Simulation summary

crystal & space group & system & method & remark & result \\
\hline
trigonal Ta$_{2}$Nb$_{4}$C$_{3}$ & P$\bar{3}$m1 & - & LAK & doubtful & density of states within about 0.2 eV of the Fermi level 0.241 states/eV per atom \\
VReS4 & P-6m2 & +1.5% equibiaxial strain in (0001) & PBE+D3(BJ) & - & density of states within about 0.2 eV of the Fermi level 0.916 states/eV per atom; energy relative to the unstrained cell 2.818 meV/atom; mean in-plane stress, positive in tension 1.841 GPa \\